First-principles data

Compound, Space group, Case, Theory, Surface formation energy [J/m^2]
Zr5Hg3, "I4/mcm, #140", (110) slab, DFT (r2SCAN), 1.53
tusionite (MnSn(BO3)2), -, (0001) slab, r²SCAN+U, 1.06